Crystal & Symmetry & System & Theory & Remark & Result \\
\hline
zinc-blende Si$_{0.5}$Ge$_{0.5}$ & - & W incorporated on the Si sublattice, an ordered alloy, charge 0, spin 1, about Td symmetry, nucleus: Si with 4 Ge at 2.40 Å, 3.95 Å from the atom with the most spin, mean of 12 alike & r²SCAN on HSE06 geometries & the isotropic part lacks core polarization & isotropic HFCC of ²⁹Si -19.7 MHz; ²⁹Si anisotropic hyperfine parameter b (with A∥ = a + 2b) -1.17 MHz \\
theta-Al$_2$O$_3$ & - & interstitial H, N↑ − N↓ equivalent to 0 μB at q = +1 and 1 μB at q = 0 & DFT-HSE06 & one charge is never the lowest (negative U); such values missed their lab check & Franck–Condon shift d$_{FC}$ in charge state +1, from the geometry of charge state 0 4.19 eV; Huang-Rhys parameter for charge state +1, from the relaxed geometry of charge state 0 32; effective phonon energy at charge +1, +1/0 configuration coordinate 134 meV; effective phonon energy at charge 0, +1/0 configuration coordinate 73 meV \\
TiB2 & P6/mmm & Os migration by the vacancy mechanism, on Ti's site, paired with a vacancy of Ti, rich limits set by the pure elements or spontaneous vacancies, ignoring other compounds & PBEsol on r²SCAN geometries & the same calculation in r2SCAN missed its lab check; may not be converged with the cell's size; diffusion in real samples may be far faster & activation energy of diffusion with equilibrium vacancies, Ti-rich 10.85 eV; activation energy of diffusion with equilibrium vacancies, B-rich 7.47 eV \\
near-interface Ga dangling bond backed by three N, SiO$_2$ on the polar faces of Al$_{0.25}$Ga$_{0.75}$N & - & 0.6 Å into the Al0.25Ga0.75N from interface 1, the metal face, (0001), of Al0.25Ga0.75N against SiO2, total charge 0, reaction: Ga-H + H′2 → Ga-H′ + HH′ & HISS & one path at one site in one model; not checked against measurements & IS energy vs. isolated neutral passivated site + H$_2$(g) -0.11 eV; relative energy of the final state (zero = neutral passivated site alone + H$_2$ gas) -0.11 eV \\
α-cristobalite SiO$_2$(101) with a single-silanol surface concentration of 4.9 × 10¹⁴ cm⁻² & - & reaction O-SiH2(NMe2)* + NH3 → O-SiH2(NH2)* + HNMe2 (co-reactant's ligand exchange; following O-H* + SiH2(NMe2)2 → O-SiH2(NMe2)* + HNMe2; the grafted Si is bonded to one O of the surface), simulation box cross-sectional area: 1.63 nm2 & transition-state theory on HSE06-D3(BJ)//r²SCAN+rVV10 with a CCSD(T) cluster correction & r2SCAN+rVV10 missed its lab check on barriers; a higher saddle may lie on the way & common logarithm of the rate coefficient in s⁻¹ for reaction from the adsorbed state at T = 300 °C 3.1; common logarithm of the rate coefficient in s⁻¹ for reaction from the adsorbed state at T = 400 °C 4.2 \\
acid hydrolysis of the Zr–N bond by aqueous H$_3$O⁺ in the Zr(OH)$_3$-NHZr(OH)$_3$ cluster model of an oxidized zirconium nitride surface & - & with 3 extra water molecules treated explicitly, 1 mol L⁻¹ etchant, via hydrolysis & ωB97M-V/SMD//B3LYP-D4 & this method missed its lab check; includes the metal's uptake of water; the metal may hold too few waters; forms with a further bridge, which can be much lower, were left out & electronic energy change from the isolated reactants to the product complex -293.3 kJ/mol \\
m-HfO$_2$ & - & vanadium incorporated on the Hf sublattice, charge +2, spin 1/2, about C1 symmetry, nucleus: O with 3 Hf at 2.05 to 2.14 Å, 2.55 Å from the atom with the most spin & DFT-HSE06 & a lower, rearranged state exists & ¹⁷O isotropic hyperfine coupling constant -17.5 MHz; axial component of the ¹⁷O hyperfine tensor, (A∥ − A$_{iso}$)/2 -19.0 MHz; oxygen-17 quadrupole coupling constant (QCC) -1.08 MHz; η 0.64; spin density integrated over the atom's Voronoi cell 0.111 electrons; N$_s$↑ − N$_s$↓ in the atom's PAW sphere 0.003 electrons \\
a 6-atom Nb cluster on bare RuAl(110) & - & unreacted with the surface & r²SCAN+rVV10 & this method missed its lab check; the slab's magnetism may be an artefact & E(heaped or upright) − E(flat-lying) 0.98 eV \\
B2H6 adsorbed on chlorinated rutile TiO2(110), with 2.6 terminal Cl and 2.6 bridging Cl per nm² & - & coverage 0.87 per nm², reacted: split into B2H5 (on O) and H (on O), 1 B-H bond opened & HSE06-D3//r²SCAN+rVV10 & not checked against measurements; depends on the slab's thickness; other products may be lower & reactive adsorption energy E$_{ads}$ vs. gas-phase adsorbate (more negative = stronger binding) -1.06 eV \\
HfZrO4 & Pc & N on O's site next to Sr on Hf's site, polar orthorhombic phase, Hf and Zr in alternate (001) planes, charge -1, at a 4-fold site of O, C1 symmetry & DFT-r2SCAN & - & N–O bond length at the defect 1.526 Å; net integrated spin magnetization 0 μB \\
Si(OH)3-NHSi(OH)3 cluster model of silicon nitride at the third transition state of Si–N cleavage by H3PO4(aq) & - & 3 further explicit waters, etchant at 1 mol/L, associative path; at this point: Si-N breaks and H transfer & B3LYP-D4/C-PCM & - & Si(central)–N(leaving) bond length 2.046 Å; imaginary frequency magnitude 427 cm-1 \\
O vacancy near the interface of monoclinic HfO$_2$(001) on amorphous SiO$_2$ & - & 0.8 Å into the monoclinic HfO2 from interface 2, total charge 0, reaction: among the atoms of the O vacancy + H2, a step that forms Hf-H & DFT-r2SCAN & one path at one site in one model; the start was held apart, and is no minimum; not checked against measurements & E$_{FS}$ − E$_{IS}$ -1.68 eV \\
Ge(100)-(2×1):H with H–Ge–Ge–H dimers & - & O atom (in C4H10AlO; bonded to C and Al) of the adsorbed product of the step Ge-H* + AlMe2(OiPr) → Ge-AlMe(OiPr)* + CH4, coverage = 0.78/nm2 & HSE06 ΔSCF on r²SCAN+rVV10 geometries & not checked against measurements; the product may have lower forms & chemical shift ΔE$_b$ of the O 1s photoelectron line, taking O attached to C and Al in gas-phase AlMe₂(OiPr) as zero -1.03 eV \\
the reaction Al(hfac)(CH3)* → Al(hfac)* + CH3* on Al/Cu-terminated θ-CuAl2(101) & - & hfac: hexafluoroacetylacetonate & RPBE//rev-vdW-DF2 & this method puts whole depositions too far uphill & reaction energy with each species adsorbed separately 0.48 eV \\
As1 Ga1 & - & As vacancy next to Si incorporated on the As sublattice, charge +2, Cs symmetry, local vibrational mode: the 2nd highest of 3 & DFT-r2SCAN & - & Δω$_{harm}$ (²⁸Si→³⁰Si at defect Si) -10.9 cm-1 \\
SiGe (F-43m) with Mn on 6.25% of the Ge sites (1.5×10²¹ cm⁻³) & - & ordered alloy, periodic array of neutral dopants, at the undoped r2SCAN lattice, no spin-orbit coupling & LAK on r²SCAN geometries & not checked against measurements; its carriers are neither clearly free nor bound & energy shift of the bottom of the conduction band on doping, with the cores of the host atoms lined up 0.032 eV; Bloch spectral weight of the CB edge 67 %; Mn character at the bottom of the conduction band 24 %; minority-minus-majority spin splitting of the conduction band minimum (CBM) -0.375 eV \\
reaction Co(iPr-amd)2* → Co(CH3CH(CH3)NC(CH3)NC(CH3)CH3)(iPr-amd)* + H* on Co/Si-terminated CoSi(100) precovered with 1.9 N(CH3)2 per nm² & - & 1.56 nm² cell, iPr-amd: N,N'-diisopropylacetamidinate & harmonic transition-state theory on optB88-vdW//rev-vdW-DF2 & the same calculation in rev-vdW-DF2 missed its lab check on clean surfaces' barriers; close to its periodic image, so may depend on the cell's size; the barrier may be far too high, as the path may not begin at the reactant's lowest pose; may be too fast, as any rise to the separated fragments isn't counted & log10(k$_1$/s⁻¹), forward step, T = 200 °C -8.5; log10(k$_1$/s⁻¹), forward step, T = 300 °C -4.7; log10(k$_1$/s⁻¹), forward step, T = 400 °C -2.1 \\
the aqueous equilibrium [Y(C6H4O2)(H2O)6]⁺ ⇌ [Y(C6H4O2)(OH)(H2O)5] + H⁺ & - & ligand, in any protonation state: catecholate & ωB97M-V/SMD//B3LYP-D4 with 12 explicit outer waters & this method missed its lab check; the method's mean absolute error on like measurements is 1.6 log units & acid dissociation constant (pKa) at 25 °C 11.0; standard Gibbs energy of reaction (Δ$_r$G°) at 25 °C 62.9 kJ/mol \\
pristine copper (111) substrate & - & C atom (in C6H5CoO; bonded to O and Co, and to Cu of the surface) of the adsorbed product of the step CoCp(CO)2 → Co(C5H5)(CO)* + CO*, coverage = 1.14/nm2 & r²SCAN ΔSCF on r²SCAN+rVV10 geometries & not checked against measurements; not fully relaxed in its magnetic state; the product may have lower forms & C 1s binding energy shift vs. C bound to O and Co in gaseous CpCo(CO)2 (adsorbate-free surface's work function added) -2.27 eV; initial-state part of the C 1s shift (relative to C bonded to O and Co in gaseous CoCp(CO)2, after adding the adsorbate-free surface's work function) 0.68 eV; final-state (screening) part of the C 1s shift (relative to C bonded to O and Co in gaseous CoCp(CO)2, after adding the adsorbate-free surface's work function) -2.95 eV \\
amorphous InGaZnO$_4$ with no terminating surface groups & - & reaction TiCl4 → TiCl3* + Cl* (dissociative adsorption), simulation box cross-sectional area: 1.16 nm2 & r²SCAN+rVV10 & one patch of a glass that a learned potential made & newly formed Ti–O bond distance in the final state 1.82 Å; newly formed Cl–Ga bond distance in the final state 2.37 Å \\
bare β-Ga2O3(010) & - & ordered monolayer of the sulfonic acid C4H10O3S (R-SO3H → RSO3* + H*, R = butyl, H* on a surface anion) & r²SCAN+rVV10 on rev-vdW-DF2 geometries & this kind of calculation missed its lab check & surface coverage that minimizes the energy per molecule (out of 1.46, 2.91 and 4.37) 1.46 molecules/nm² \\
TS1 (ZrF$_3$-OZr(OH)$_3$ + HF, Zr–O cleavage, ZrO$_2$ cluster model, aq.) & - & 3 further explicit waters, etchant at 1 mol/L, a path on which the metal first binds the new group; at this point: Zr-F forms and H transfer & B3LYP-D4/C-PCM & - & Zr(central)–O(leaving) bond length 1.948 Å; imaginary frequency magnitude 68 cm-1; angle between the forming bond and the leaving-group bond 70 degrees \\
amorphous Ga-Zn-O with Ga:Zn = 1:2 & - & O atom (neighbours Ga at 1.93 Å (which has 4 O), Ga at 1.97 Å (4 O), Zn at 2.05 Å (4 O), Ga at 2.08 Å (4 O); 2.69 Å from the defect) at an O vacancy (charge +2; the missing O was bonded to 2 Ga and 2 Zn; nearest metals Ga at 2.1 Å, Zn at 2.4 Å, Zn at 2.8 Å, Ga at 3.0 Å and Zn at 3.4 Å), broadening of 1 eV, energy axis shifted so the ZnO peak matches experiment & r²SCAN with half a core hole & not checked against measurements; a learned potential made the glass; includes a lasting rearrangement of the glass & σ$_{peak}$ (O K-edge absorption, 1st of 3 peaks) 1.28 Mb; oxygen K-edge photoabsorption cross section at peak 2 of 3 1.52 Mb; O K-edge XAS peak height (absolute cross section, 3rd of 3 peaks) 0.50 Mb \\
amorphous In-Ga-O with In:Ga = 1:5 & - & In atom (bonded to 6 O at 2.01 to 2.52 Å), defect-free, melt-quenched sample 3 & r²SCAN with semicore states & such values missed their lab check, which had only other elements; a learned potential made the glass & C_Q(¹¹⁵In) -390 MHz \\
gas-phase oxidative addition Rh(EtCp) + HI → RhH(EtCp)I & - & - & PBE0-D3(BJ)//ωB97X-D3(BJ) & the same calculation in ωB97M-V missed its lab check on transition metals' reaction enthalpies & ΔH$_r$(T = 298 K) -244.5 kJ/mol \\
the transition state of the gas-phase abstraction CuI + SiCl3 → Cu + SiCl3I & - & doublet path & ωB97X-D3(BJ) & - & length of the Cu-I bond being cleaved 2.71 Å; Mayer bond index of the breaking Cu···I bond 0.34; r(Si–I) for the bond being formed 2.46 Å; Mayer bond order of the developing silicon–iodine bond 1.01 \\
Si on Al's site near the interface of amorphous Al2O3 on amorphous SiO2 & - & 4.9 Å into the amorphous Al2O3 from interface 2, at a site bonded to 5 O & TASK & one site in one model; one charge is only metastable; the glass itself may hold the carrier; includes a wider rearrangement of the stack; involves a charge at which the stack's own anions bond to each other; the same calculation in HSE06 missed its lab check & (+3/+1) charge transition level above the VBM of amorphous Al$_2$O$_3$ -0.86 eV \\
gaseous SbCl3(NHMe2)⁻ & - & doublet, anion of: trichloro(dimethylamine)antimony & ωB97X-D3(BJ) & - & ZPE 2.640 eV \\
amorphous In-Zn oxide (In:Zn = 1:1) & - & O atom (neighbours Zn at 2.10 Å (which has 4 O), In at 2.19 Å (5 O), Zn at 2.21 Å (5 O), In at 2.30 Å (6 O); 2.35 Å from the defect) at an O vacancy (charge +2; the missing O was bonded to 2 In and 2 Zn; nearest metals Zn at 2.1 Å, In at 2.3 Å, Zn at 2.5 Å, In at 3.0 Å and In at 3.6 Å), 1 eV broadening, energy scale calibrated to ZnO's measured peak & r²SCAN with a full core hole & not checked against measurements; a learned potential made the glass; includes a lasting rearrangement of the glass & σ$_{peak}$ (O K-edge absorption, 1st of 2 peaks) 1.24 Mb; oxygen K-edge photoabsorption cross section at peak 2 of 2 0.65 Mb \\
amorphous InGaZnO_x (In/Ga/Zn molar ratio 1/3/2) & - & Ga atom (bonded to 5 O at 1.83 to 2.21 Å), defect-free, melt-quenched sample 6 & LAK on r²SCAN geometries & such values missed their lab check; a learned potential made the glass & NQCC C_Q for Ga-71 11.5 MHz \\
Cd1 Te1 & - & Zr incorporated on the Cd sublattice & DFT-HSE06 & - & zero-phonon line for hole capture in charge state +1 0.80 eV; Franck-Condon shift d$_{FC}$ for capture of a hole by a center of charge +1 0.27 eV; average vibrational quantum for hole capture by a center of charge +1 17 meV; lower bound on the Huang–Rhys factor S for hole capture in charge state +1 15.9; classical nonradiative hole-trapping barrier (defect charge +1 before capture) 0.26 eV; peak emission energy E$_{em}$ for hole capture at charge +1 (if radiative) 0.53 eV \\
reaction Ni(CH2CHCH2)Cp(g) + 3/2 CH3OH(g) → Ni(s) + 8/3 CH3CHCH2(g) + 3/2 CO(g) & - & - & ωB97M(2) with measured sublimation enthalpies & the same calculation in ωB97M-V missed its lab check & change in enthalpy on reaction, ΔH, at 298 K 0.80 eV \\